Computed values

## wurtzite GaN (space group P63mc), As on N's site next to interstitial Ga, in its lowest form at each charge
HSE06 results
remark: not checked against measurements
lowest principal value of the elastic dipole (positive if it expands the crystal) (charge +1, Fermi level at the valence band top): 40.0 eV
middle principal value of the elastic dipole (positive if it expands the crystal) (charge +1, Fermi level at the valence band top): 42.3 eV
highest principal value of the elastic dipole (positive if it expands the crystal) (charge +1, Fermi level at the valence band top): 58.8 eV

## β-Ga$_2$O$_3$, Hf–C complex (Hf$_{\mathrm{Ga}}$–C$_{\mathrm{O}}$), lowest-energy configuration for each charge state
DD-r2SCAN results
remark: not checked against measurements
lowest principal value of the elastic dipole (positive if it expands the crystal) (charge -1, Fermi level at the valence band top): 18.7 eV
middle principal value of the elastic dipole (positive if it expands the crystal) (charge -1, Fermi level at the valence band top): 21.1 eV
highest principal value of the elastic dipole (positive if it expands the crystal) (charge -1, Fermi level at the valence band top): 24.4 eV